Computed values

AgGa2LiS4 (I-4, No. 82) by r²SCAN => atomic volume 21 Å³/atom
MoNb4Sb2Te2 (C2/m, No. 12) by r2SCAN+rVV10 => D_calc 8.36 g/cm3, formation energy with respect to competing phases 68 meV atom⁻¹, cohesive energy per atom 5.16 eV atom⁻¹, total density of states (TDOS) at EF 0.53 per eV per atom
BiTeTh (I4/mmm, No. 139) by PBEsol => ρ(300 K) 24 uOhm cm
AcBO3 (Pnma) by r²SCAN => D_calc 7.01 g/cm3, formation energy with respect to competing phases -145 meV atom⁻¹, cohesive energy per atom 7.01 eV atom⁻¹
ClFNbO (C2, No. 5), gap: HSE06, wavelength: 459, thickness: 500 by r2SCAN+rVV10 => calculated Kane energy parameter of the lowest vertical band-to-band transition 0.01 eV
CsTeF5 (cesium pentafluorotellurate(IV)) (P1, No. 1) by r²SCAN => D_calc 4.31 g/cm3, formation energy with respect to competing phases 19 meV atom⁻¹, cohesive energy per atom 3.62 eV atom⁻¹; vs observed: CsTeF5 (orthorhombic, Pnma): density = 4.12 g/cm³ (single crystal, measured density)
α-GeTe (R3m) by HSE06 => calculated minimum vertical gap between the valence and conduction bands 0.96 eV
Al2IrRh (P4/mmm, No. 123) by r²SCAN => D_calc 10.90 g/cm3, formation energy with respect to competing phases -1 meV atom⁻¹, cohesive energy per atom 6.04 eV atom⁻¹, total density of states (TDOS) at EF 0.26 per eV per atom
Ca2ISi2 (R-3m, No. 166) by r2SCAN+rVV10, for the best-conducting or the mean polarisation => lowest plasmon resonance energy (max-conductivity or avg. polarization) 15.16 eV
As2K2Pt (Cmmm, No. 65) by HSE06 => calculated energy gap 0.0 eV
SrNb3O6 (P-62m) by r²SCAN => D_calc 5.43 g/cm3, formation energy with respect to competing phases 11 meV atom⁻¹, cohesive energy per atom 6.68 eV atom⁻¹, total density of states (TDOS) at EF 0.17 per eV per atom
CsPt4Ge3 (P4/mmm) by r2SCAN+rVV10 => ΔEf -0.4 eV atom⁻¹